Calculated properties

CuTe, sheet, +1% biaxial strain in its plane by PBE+D3 → work function Φ 4.4 eV
trigonal ZrMoN2 (P-3m1, trigonal), +2% strain along the [1-100] axis, no transverse cell relaxation by r2SCAN → D(E) averaged from about 0.2 eV below to about 0.2 eV above EF 0.332 states/eV per atom, average Fermi velocity 3.445 10⁵ m/s
orthorhombic AuNiSe2 (Amm2, orthorhombic) by PBEsol → volumetric mass density 8.301 g/cm3, mean NN distance 2.387 angstrom, a-axis length 17.12 angstrom, b-axis length 3.909 angstrom, c-axis length 7.420 angstrom, average nearest-neighbor distance at the 5-coordinate Ni site 2.446 angstrom
trigonal InGa3Al2N6 (P3m1, trigonal), +2% equibiaxial strain in (11-20) by HSE06@PBE → calculated energy band gap 1.9 eV
orthorhombic CsCdClI2 (Pmmm, orthorhombic), +1% equibiaxial strain in (010) by PBE → longest center-to-vertex distance in the Cs coordination polyhedron 4.532 angstrom, lattice strain perpendicular to the (010) planes -0.550 %
tetragonal CoNiSi4 (P4/mmm, tetragonal), -1.2% equibiaxial strain in (001) by MACE-MPA-0 (machine-learned potential) → average volume per atom 13 Å³/atom
tetragonal TiNbCu4Al2 (P4/mmm, tetragonal) by PBE → D(E) averaged from about 0.2 eV below to about 0.2 eV above EF 0.505 states/eV per atom
trigonal GeSn2C3 (P3m1, trigonal) by PBE (remark: doubtful: it includes the strain energy of another functional's geometry) → ΔHf 0.9 eV/atom
Li4Mn3CoO8 (P2) by r2SCAN → net spin moment 0.2 μB per atom
ordered W0.5Mo0.5Se2, isolated sheet, in-plane εxx = εyy = +4% by LDA → strain energy Es 42.94 meV per atom, mean in-plane 2D stress (positive = tensile) 5.251 N/m
W2MoS6 (Cm), -1.2% biaxial strain in the (001) plane by GFN1-xTB (tight binding) → average volume per atom 17 Å³/atom
C40 VSi2 (P6422), -1.5% uniaxial strain along [11-20] by PBE → D(E) averaged from about 0.2 eV below to about 0.2 eV above EF 0.588 states/eV per atom, strain energy Es 3.302 meV per atom, σ_uniaxial (tensile > 0) -5.526 GPa